First-principles data

DFT (PBEsol) run on Sc6NiZn5 in Cmmm, neutral Zn-on-Sc antisite (next to 1 Ni, 6 Sc and 7 Zn), 36-atom cell finished: density of electronic states g(E) within roughly 0.4 eV on either side of the Fermi level = 0.763 states/eV per atom
HSE06 hybrid DFT run on SnAlZr10Sb4 in C2, neutral V(Zr) defect (6-fold site), 32-atom supercell finished: density of electronic states g(E) within roughly 0.4 eV on either side of the Fermi level = 0.507 states/eV per atom
DFT (PBEsol) run on SrReF6 in Fm-3m finished: Poisson's ratio (Voigt–Reuss–Hill average) = 0.343
SevenNet-0 (machine-learned potential) run on RuNiCuAl2 in I4mm, (100) surface, 5.9 Å film finished: specific surface energy = 2.01 J/m²
optB88-vdW run on NiIr2Ge4, thin (001)-oriented layer, ca. 11 Å thick, in the ordered crystal's own setting, outermost Ir sites occupied by Co finished: E_vac − E_F = 4.55 eV
DFT (PBEsol) run on NiRb2Br5 in I4mm finished: volume per atom = 32.6 Å3/atom
PBEsol+DMFT run on PdNi3 in P4/mmm, (110) surface, 3.6 Å film finished: calculated E_g = 0.00 eV
HSE06 hybrid DFT run on Pt2MgSrSi2 in P-3m1, neutral Mg(i) defect, 54-atom supercell finished: density of electronic states g(E) within roughly 0.4 eV on either side of the Fermi level = 0.291 states/eV per atom
TM run on ZnPd4Sr2Si3 in P-4m2, Ga(Si) defect (5-fold site), x_Ga = 16.7% finished: density of electronic states g(E) within roughly 0.4 eV on either side of the Fermi level = 0.516 states/eV per atom
HSE03 run on MgSn4ZnO6, neutral Zn-on-Sn antisite (site 2 of 4) in a sheet, 36-atom cell (remark: doubtful) finished: electron affinity χ = 2.49 eV
r2SCAN+SOC run on TaTl3S3Se in R3m finished: calculated widest band gap in the vicinity of the Fermi level = 2.063 eV, calculated energy gap between occupied and unoccupied states = 2.063 eV
HSE06 hybrid DFT run on V2N in P42/mnm finished: calculated E_g = 0.00 eV
HSE06 hybrid DFT run on GaCsP in Immm finished: density of electronic states g(E) within roughly 0.4 eV on either side of the Fermi level = 0.101 states/eV per atom
SevenNet-0 (machine-learned potential) run on SnSr4P in P4/mmm finished: elastic constant C44 = 4.47 GPa, Poisson's ratio (Voigt–Reuss–Hill average) = 0.363, longitudinal wave velocity of the polycrystalline aggregate = 3.382 km s⁻¹, polycrystalline transverse sound velocity = 1.569 km s⁻¹, Debye temperature from elastic constants = 156.3 K
r2SCAN meta-GGA run on Ag3Al, (11-20) film, about 9 Å thick, with Mg for the outermost Ag (remark: doubtful) finished: E_vac − E_F = 3.19 eV
HSE06 hybrid DFT run on Sn3Si5C2Ge6 in P1, neutral H interstitial, 32-atom cell, from the pure elements (remark: doubtful: it includes the strain energy of another functional's geometry) finished: defect formation energy = -0.93 eV